Computed values

crystal  case  theory  remark  result
amorphous Si3N4 surface terminated with 4.3 NH2 and 4.3 NH per nm²  etch step (*N)Si(OH)3 + H2O(g) + H2O(g) → *NH + H2O(g) + Si(OH)4(g) (H2O breaking the last Si-N back bond, with a second H2O as the proton's relay; once the site has reacted with 2 H2O), at the Si that starts bonded to O at 1.63, O at 1.64, O at 1.64 and N at 1.71 Å, whose 1.71 Å bond breaks, 1.16 nm² cell  HSE06-D3(BJ)//r2SCAN+rVV10  one patch of a glass that a learned potential made; one site of one small amorphous model; the surface is metastable, as it has a lower form  computed pre-reaction bandgap of the thin slab with surface states 4.67 eV; pre-reaction highest occupied energy level of the slab with respect to vacuum -5.70 eV; vacuum-referenced lowest unoccupied eigenvalue of the slab prior to the step -1.03 eV; computed band gap of the thin slab at the transition state, including surface states 4.86 eV
H-terminated Si(111) (one H per surface Si atom)  etch step (*Si)GeH2(OH) + HF(g) + H2O(g) → *SiH + GeH2F(OH)(g) + H2O(g) (HF breaking the last Ge-Si back bond, with H2O as the proton's relay), 1.15 nm² cell  r2SCAN+rVV10  its k-points omit Γ, so the gap may be too wide; the reference surface relaxed to a lower form  computed pre-reaction bandgap of the thin slab with surface states 1.43 eV; computed thin-slab band gap including surface states after the reaction step and removal of any gaseous product 1.43 eV
clean AlN(11-20)  reaction Zn(C2H5)2(g) → ZnC2H5* + C2H5* (dissociative adsorption; ZnC2H5 goes to the N atom and C2H5 to the Al atom) at two bonded surface atoms (bare Al and bare N), 1.07 nm² cell  HSE06-D3(BJ)//r2SCAN+rVV10  its k-points omit Γ, so the gap may be too wide  computed pre-reaction bandgap of the thin slab with surface states included 4.75 eV; vacuum-aligned highest occupied eigenvalue of the initial slab -6.55 eV; lowest unoccupied eigenvalue of the slab prior to the step (E_vac = 0) -1.80 eV